1. Co<sub>3</sub>PtPd (space group R3m, #160), (11-20) surface, 9.2 Å film: DFT (PBEsol) density of states within about 0.2 eV of the Fermi energy 1.098 states/eV per atom, spin polarization near the Fermi level -65.64 %, maximum spin magnetic moment on a single atom 2.058 Bohr magnetons
2. ZnSb<sub>2</sub>Te (space group R3m, #160), bromine at the tellurium position, 1 in 7: DFT-LDA theoretical electronic gap between occupied and empty levels 0.000 eV
3. UPTe (space group I4/mmm, #139), (1 0 0) surface, 4.0 Å film: rVV10 density of states within about 0.2 eV of the Fermi energy 1.202 states/eV per atom, spin polarization near the Fermi level 87.38 %, maximum spin magnetic moment on a single atom 2.031 Bohr magnetons
4. VNiGe (space group P2<sub>1</sub>/m, #11), (0 0 1) surface, 20.1 Å film: r2SCAN meta-GGA mean nearest-neighbour distance 2.401 angstrom, separation of the film's two opposite outermost atomic planes 18.03 angstrom, shortest nearest-neighbor distance 2.309 angstrom